Calculated properties

Crystal, Symmetry, Case, Method, Result
SnSr6O8, Fm-3m, 119Sn Mössbauer effect, r2SCAN, "δIS (Sn, rel. to CaSnO3 or SnO2) 0.28 mm/s; QS(Sn) 0.00 mm/s"
AlCuSc2, Amm2, -, r2SCAN, Sc 3d electron count per atom (filled states) 1.8; EF-referenced center of mass of the occupied Sc 3d partial DOS -1.43 eV; Cu 3d electron count per atom (filled states) 9.7; EF-referenced center of mass of the occupied Cu 3d partial DOS -3.24 eV; Al 3p electron count per atom (filled states) 2.8; EF-referenced center of mass of the occupied Al 3p partial DOS -2.13 eV
ordered Cs1.5Rb0.5TlI3, C2/m, -, r2SCAN+rVV10, E above hull 37 meV atom⁻¹; cohesive energy 2.77 eV atom⁻¹; density ρ 4.59 g/cm³; DFT+SOC formation energy -1.353 eV atom⁻¹
RbInSe2O6, Pnma, -, r2SCAN, compression modulus 36 GPa
Ti3Rh2Pt, P4/mmm, -, r2SCAN, density of states at the Fermi level 0.89 per eV per atom
NpNiBiO6, P-31c, -, r2SCAN+U, paramagnetic Curie temperature θp -3.2 K
Hf2Mn3Co, R-3m, -, r2SCAN, Fermi-level DOS including spin-orbit effects 0.42 per eV per atom; spin-orbit-corrected cohesive energy E_coh 4.61 eV atom⁻¹
Zn11Pr, I4_1/amd, -, r2SCAN, mean atoms-in-molecules (AIM) basin volume for Pr 21.3 Å3; mean atoms-in-molecules (AIM) basin volume for Zn 15.0 Å3